Calculated properties

[r2SCAN+rVV10] cubic AgSn₄As₃ [#215]: shear modulus = 8 GPa, elastic modulus (E) = 23 GPa